Crystal & Space group & Case & Functional & Result \\
\hline
(010)-oriented CdGePAs surface & Cc & 8.2 Å thick layer & PBEsol+D3(BJ) & calculated band gap 0.76 eV \\
Y$_{8}$Ge$_{3}$SbTe$_{4}$ & R$\bar{3}$m & neutral N$_{i}$, calculated in a cell of 32 atoms & rev-vdW-DF2 & density of states within about 0.4 eV of the Fermi level 0.200 states/eV per atom \\